PBEsol ΔSCF on r2SCAN+rVV10 geometries predicts that a surface Ti atom (bonded to 5 N, and to O of the adsorbate; 0.2 Å above the adsorbate-free surface's top heavy atom) beside intact adsorbed MeCHO on clean TiN(100) (adsorbate coverage of 0.86 per nm²) (remark: its lab check passed, but had no case like this) has a Ti 2p3/2 relative binding energy (substrate line set to zero) of 0.62 eV.

PBE0-D3(BJ)/SMD//B3LYP-D4 predicts that the aqueous cleavage of the Si-N bond of Si(OH)2-NH in the ring Si(OH)2NH(SiH2NH) (a cluster model of silicon nitride) by H3PO4 (3 further explicit waters, etchant at 1 mol/L, an alternative to the lowest path found, associative path) (remark: this method missed its lab check; rough, as a constrained structure stands in for a saddle; ωB97M-V's Si-N barriers are far below those from measured etch rates) has a free energy of activation ΔG_act (25 °C, max. rise from reactants or any prior minimum) of 13.8 kJ mol⁻¹.

TASK on r2SCAN geometries predicts that the F-43m GaAs host with carbon incorporated at 1.56% of the arsenic lattice positions (3.4×10²⁰ cm⁻³) (non-SOC calculation, ordered array of neutral impurities, host at its undoped r2SCAN lattice constants) (remark: not checked against measurements) has a penetration of the Fermi level into the valence band of 0.146 eV and an EC − EF of 1.579 eV.

DD-PBE0 on HSE06 geometries predicts that the O_N-P_Si associate in β-Si3N4 (charge -1, spin 1/2, on the N site with 3 Si at a mean 1.73 Å, about C1 symmetry, nucleus: P with 2 N at 1.74 to 1.76 Å, part of the defect and with the most spin) (remark: this charge is never the stable one) has a spin density integrated over the atom's Voronoi cell of 0.577 electrons.

r2SCAN meta-GGA gives the 13 non-hydroxyl O atoms (those within 4 Å of the defect) at interstitial H (charge -1; as a hydroxyl; nearest metals Ga at 2.3 Å, Ga at 2.6 Å, In at 2.9 Å, Ga at 2.9 Å and Zn at 3.0 Å) in a-InGaZnO4 (cooling rate 270 K/ps) (remark: not checked against measurements; a learned potential made the glass; metals trap two of the electrons, and in HSE06 such forms are almost never as stable as charge +1; includes a lasting rearrangement of the glass; without the cell's charged background, about 0.2 eV higher per unit of positive charge) an initial-state ⟨EB(defect) − EB(no defect)⟩ for the O 1s level of the same atoms of -0.15 eV.

HSE06 hybrid DFT predicts that oxygen vacancy with 2 incorporated hydrogen atoms near the interface of amorphous HfO2 on amorphous InGaZn4O7 (1.0 Å into the a-HfO2 from interface 1) (remark: one site in one model; one charge is only metastable; the passivant doesn't stay bonded at the defect; the defect moves or rebonds away from this site; its depth differs with its charge; this method missed its lab check) has a (+4/0) charge transition level above the VBM of amorphous InGaZn4O7 of 3.25 eV.

HSE06-D3(BJ)//r2SCAN+rVV10 predicts that the reaction WF6 → WF5* + F* at a full inhibitor layer of bis(dimethylamino)dimethylsilane (bound by SiMe2(NMe2)2 + H* → SiC4H12N* + C2H7N; 2.1 per nm²), less one molecule per cell, on amorphous SiO2 with 4.1 OH per nm² (1.45 nm² cell) (remark: not checked against measurements; one patch of a glass that a learned potential made; the reference layer relaxed to a lower form; the slab has a lower form) has an apparent activation energy relative to the separated reactants of 1.40 eV, an activation energy Ea referenced to the adsorbed state of 1.93 eV and an ETS(inhibited) − ETS(uninhibited), each at its best site of 0.97 eV.

transition-state theory on optB88-vdW//r2SCAN+rVV10 (no better than guessing on published processes) predicts that the initial uptake of tricarbonyl(cycloheptatriene)molybdenum after the inhibitor butanal (100 Pa; a layer with a one-molecule gap in each cell wherever it stays) on clean Mo(110) vs. amorphous SiO2 with 4.1 OH/nm² (precursor supplied at 10 Pa) (remark: r2SCAN+rVV10 missed its lab check on sticking probabilities; first steps on ideal surfaces, not a film's selectivity; one patch of a glass that a learned potential made; the limits are for a further step that takes 1 s or no time; the slab has a lower form; this approach missed its lab check on selectivity; uptake on Mo(110) is rough; uptake on SiO2 may be too low) has a lower estimate of log10 of the relative uptake rate, Mo(110) vs. SiO2, at T = 150 °C of -33.7, a lower estimate of log10 of the relative uptake rate, Mo(110) vs. SiO2, at T = 250 °C of -26.0, a lower estimate of log10 of the relative uptake rate, Mo(110) vs. SiO2, at T = 350 °C of -22.3, a log10(uptake rate on Mo(110) / uptake rate on SiO2) at 150 °C, upper limit of -29.9, a log10(uptake rate on Mo(110) / uptake rate on SiO2) at 250 °C, upper limit of -22.4 and a log10(uptake rate on Mo(110) / uptake rate on SiO2) at 350 °C, upper limit of -17.2.

DFT-LDA gives polar orthorhombic (Pca21) HfO2 with Ba on 3.12% of the cation sites and compensating vacancies on 1.56% of the O sites ((111) film at +1% biaxial strain, one quasi-random Hf31BaO63 cell) (remark: not checked against measurements) an average low-frequency dielectric constant at constant strain of 22.2, a low-frequency dielectric constant along the growth direction at constant strain of 21.5, a mean electronic dielectric constant of 5.13, a low-frequency dielectric constant along [100], the long axis, at constant strain of 20.0, a clamped static relative permittivity along b of 23.8 and an ε33^S (static, polar axis c) of 22.6.

r2SCAN+rVV10//rev-vdW-DF2 predicts that the reaction SiH4* → SiH3* + H* on Si-terminated ZrSi2(021) (axes c < a < b) (remark: the same calculation in rev-vdW-DF2 missed its lab check; DFT didn't follow the whole path) has an activation energy (Ea) relative to the adsorbed reactant state of 0.19 eV and an energy of the activated complex relative to the reactant in the gas phase of -0.16 eV.

GGA-PBEsol gives O on C's site in 4H-SiC [P63mc] (4H polytype, hexagonal (h) C site, neutral, O relaxed off the site) (remark: from a small supercell, whose images affect the defect strongly) a closest O···Si contact distance among Si atoms adjacent to O or to its site before relaxation of 1.77 angstrom, an O–Si bond-stretching force constant (closest Si atom among the neighbours of O and of its original site) of 7.8 eV/Å², an interatomic distance from O to each of its 2nd to 3rd nearest Si among the neighbours of O and of its original site of 1.85 angstrom, a longitudinal force constant between O and each of the 2nd to 3rd nearest Si atoms neighboring it or its starting site of 3.8 eV/Å², an oxygen–silicon separation for the 4th closest Si in the combined coordination environment of O and its unrelaxed site of 2.64 angstrom and a stretching constant k(O–Si) for the 4th nearest Si among atoms neighboring O or its starting site of 4.0 eV/Å².

PBE0-D3(BJ) on r2SCAN+rVV10 geometries predicts that one triplet O2 molecule in a-HfSiO4 (lowest-energy solute site in one amorphous cell, centred 3.04 Å from the nearest atom of the solute-free host, minimum solute–host separation r(O–O) = 2.94 Å) (remark: not checked against measurements; a learned potential made the glass; the search can miss sites where the gas takes an electron or reacts) has a ΔE_sol (free gas → dissolved state, negative if exothermic) of -0.25 eV.

r2SCAN+SOC gives YNiC2 [Amm2] (r²SCAN geometry, a < b < c setting) (remark: the lattice has imaginary phonons at 295 K in one or more functionals) an areal ballistic conductance for transport normal to the (111) plane of 0.422 ×10¹⁵ S/m².

DD-RSH-CAM predicts that the Na_i defect in β-MoSi2 [P6222] (remark: the carriers may be the host's own; a lower state may be missing; a further charge may be stable; this method missed its lab check) has a most positive stable charge state of 1 e and a minimum stable charge state of 0.00 e.

CCSD(T)//PBE0-D3(BJ) gives the gas-phase reaction Hf(OMe)3(OiPr) → Hf(OH)(OMe)3 + propene (remark: not checked against measurements) a ΔH‡ (298 K), one step of 272.9 kJ mol⁻¹.

r2SCAN meta-GGA gives an O atom (bonded to 2 Ga and 1 Zn at 1.82 to 1.98 Å) (the lower in coupling of 2 such) in gallium zinc oxide (amorphous, 1 Ga per 2 Zn) (undefected host, quenched structure no. 1) (remark: such values missed their lab check; a learned potential made the glass) a C_Q (e²qQ/h) of ¹⁷O of 4.60 MHz and an EFG asymmetry parameter η of 0.69.

ωB97M-V with measured sublimation enthalpies and rev-vdW-DF2's formation energy of the solid gives the reaction Ni(dmap)2(g) + SiH3N(CH3)2(g) → NiSi(s) + 2 CH3N(CH3)CH2C(CH3)O(g) + CH3NCH2(g) + 3 H2(g) (dmap: 1-dimethylamino-2-propoxide) (remark: this method missed its lab check) a ΔH_rxn(298 K) of 0.92 eV.

ωB97M-V//PBE0-D3(BJ) gives gaseous SnH3 a multiplicity of the most stable spin state of 2.

r2SCAN with HSE06 band edges predicts that the Co_Al defect in YAl3N4 [Cm] (ordered-alloy cell, site 2a, N coordination number 4, mean interatomic distance to these N atoms 1.96 Å) (remark: this method missed its lab check) has a most positive stable charge state of 2 e.

optB88-vdW//rev-vdW-DF2 gives adsorbed Co(CH3NC(CH2)NCH3) fragment on the Si-terminated (111) facet of CoSi2 (remark: the same calculation in rev-vdW-DF2 missed its lab check) a formation energy relative to Co(s), CH4(g), NH3(g) and H2(g) of 3.60 eV.

ωB97M-V//ωB97X-D3(BJ) predicts that the gas-phase dissociation InMe(OAc)⁻ → InMe⁻ + OAc (remark: not checked against measurements) has a dissociation energy at 0 K of 4.64 eV.

DFT-LDA predicts that yttrium-doped TiO2 anatase (2 Y in place of titanium and 1 vacant oxygen site in 16 formula units) (stress-free, lowest-energy arrangement identified) (remark: the same calculation in r2SCAN+rVV10 missed its lab check; the rutile cell is partly reconstructed; the rutile cell can't hold a distortion that may lower it; the anatase cell is probably only metastable; these methods wrongly put other TiO2 phases below rutile) has a relative energy (rutile = 0) of -20.8 meV per formula unit.

r2SCAN ΔSCF gives an O atom (bonded to 2 Hf at 2.02 to 2.04 Å and 1 La at 2.45 Å; bonded to the added La; 4.9 Å into the monoclinic HfO2(001) from the electrode's outer plane) at La on Hf's site (2.8 Å into the monoclinic HfO2(001) from the electrode's outer plane) in a stack of monoclinic-phase HfO2(001) capacitor with Ti3AlC(001) electrodes (remark: atoms' shifts narrowly missed their lab check; one small model of the interface; the stack's own moments are left out) an O 1s binding energy shift with respect to the same atom without the defect of -0.34 eV.

HSE06 + Boltzmann transport with a constant mean free path gives ZrTiAs [I4/mmm] (r2SCAN-optimized geometry) (remark: the same calculation in r2SCAN missed its lab check; so anisotropic that a polycrystal's value can lie far from the mean) an effective carrier density derived from the magnitude of the averaged Hall coefficient at 295 K of 0.733 ×10²² cm⁻³ and a μ_Hall/ℓ (T = 295 K, MFP ℓ in nm) of 5.21 cm2/V·s.